We ran DFT (r2SCAN) on a Zn atom (bonded to 4 O; 2.72 Å from the defect) at interstitial H (charge -1; as H on metal; nearest metals Zn at 1.8 Å, In at 1.9 Å, Ga at 2.6 Å, Zn at 2.7 Å and Ga at 3.4 Å) in low-density a-InGaZnO4 model with ρ = 5.53 g·cm⁻³ (remark: such values missed their lab check; a learned potential made the glass; usually not the lowest form at this charge) and found that its electric quadrupole interaction constant C_Q(⁶⁷Zn) is -12.4 MHz and its quadrupolar asymmetry parameter ηQ is 0.27.